Calculations on an O atom (of a hydroxyl; neighbours In at 2.09 Å (which has 5 O), Zn at 2.21 Å (5 O), In at 2.24 Å (6 O); H at 1.005 Å; 1.0 Å from the defect) at interstitial H (charge +1; as a hydroxyl; nearest metals In at 2.5 Å, In at 2.7 Å, In at 2.7 Å, Zn at 2.8 Å and Zn at 2.9 Å) in amorphous In-Zn mixed oxide with a molar In-to-Zn ratio of 1:1 with HSE06 ΔSCF on r2SCAN geometries (remark: a learned potential made the glass; includes a lasting rearrangement of the glass; without the cell's charged background, about 0.2 eV higher per unit of positive charge) yield a ΔBE(O 1s) relative to the O mean in the defect-free film of 1.49 eV. Calculations on an O atom (bonded to 3 Al at 1.76 to 1.93 Å; 5.7 Å into the amorphous Al2O3 from the interface) in a stack of Al2O3 on In-terminated InP(001) with PBEsol ΔSCF on HSE06 geometries (remark: atoms' shifts narrowly missed their lab check; one small model of the interface) yield a core-level shift (CLS) of O 1s from its mean binding energy at interior sites of the amorphous Al₂O₃ of -0.55 eV, an O 1s binding energy shift without final-state screening, measured from the average line inside the amorphous Al₂O₃ of -0.40 eV and a final-state term of ΔE_B(O 1s) relative to the mean line inside the a-Al₂O₃ of -0.15 eV.